DFT results

| Crystal | Symmetry | Case | Theory | Remark | Result | expt. |
|---|---|---|---|---|---|---|
| ordered In₀.₃₇₅Al₀.₆₂₅P₀.₁₂₅As₀.₈₇₅ | Pm, monoclinic | - | DFT (r2SCAN) | - | calculated energy gap 1.57 eV | - |
| MnFe5CoGe | P2/m | +2% biaxial strain in the (100) plane | DFT (r2SCAN) | doubtful: the average over energy may be far from the value at the Fermi level itself, and can even change the other way | density of electronic states g(E) within roughly 0.4 eV on either side of the Fermi level 0.625 states/eV per atom | - |
| Mn2CuC | R-3m | - | PET-OMat-S (machine-learned potential) | without LO-TO splitting | ω_max(Γ) 613 cm^-1 | - |
| Li₄CoN₂ | Immm, orthorhombic | - | DFT (r2SCAN) | - | mean atomic volume 12.5 Å³/atom | - |
| ZrTi₂Ta₆ | C2/m, monoclinic | - | DFT-PBEsol | without LO-TO splitting | ω_max(Γ) 196 cm^-1 | - |
| ScFeSb | P63mc | - | SevenNet-0 (machine-learned potential) | doubtful: it relaxed to a cell whose proportions differ from the given one's by over 8% | lowest ω_opt(Γ) (< 0 if imaginary) 80.35 cm^-1 | - |
| Sn₃PtNi₁₂ | P4/mmm, tetragonal | - | optPBE-vdW | doubtful: it includes the strain energy of another functional's geometry | formation energy per atom -0.09 eV atom⁻¹ | - |
| Ba₂SBr₂ | R3̄m, rhombohedral | - | r2SCAN+rVV10 | - | second-order elastic constant C13 12.46 GPa; second-order elastic constant C33 19.66 GPa; second-order elastic constant C44 7.45 GPa; Hill-averaged Poisson ratio 0.295 | - |
| WMo₃VC₅ | Amm2, orthorhombic | +1% [001] uniaxial strain | DFT (r2SCAN) | - | a 2.799 Å; lattice constant b 2.892 Å; cell parameter along the c axis 25.29 Å; density 9.452 g/cm^3; mean nearest-neighbour distance 2.177 Å; min. W–1NN distance 2.186 Å | - |
| Mo4Co3Ir3 | P3m1 | - | MACE-MPA-0 (machine-learned potential) | without LO-TO splitting | ω_max(Γ) 233 cm^-1 | - |
| Sr₃HfSnO₇ | I4mm, tetragonal | - | GW (G0W0 from r2SCAN) | - | calculated energy gap 4.97 eV | - |
| PtMn | P4/mmm, tetragonal | +2.25% [100] uniaxial strain | HISS | - | magnetization M 0.00 μ_B/atom | - |
| hcp Cu | - | - | DFT-PBEsol | - | longitudinal wave speed cL in a polycrystal 5.100 km/s; vt (polycrystal) 2.493 km/s; elastic Debye temperature θD 370.8 K | Cu (Fm-3m): longitudinal speed of sound = 5 km/s (298 K), transverse speed of sound = 2.27 km/s (298 K); Cu (phase not stated): Debye temperature = 343 K (limit as T approaches 0 K) |
| SrCaFeGeO₆ | F4̄3m, cubic | cell parameters taken from SrCaFeSnO₆ | LDA+U | - | magnetization M 0.51 μ_B/atom | - |
| Zr4CuZnGa2 | R-3m | - | PET-OMat-S (machine-learned potential) | - | lowest ω_opt(Γ) (< 0 if imaginary) 59.85 cm^-1 | - |
| K2CP2 | C2/m | - | hybrid DFT (HSE06) | - | electron effective mass 1.10 m0 | - |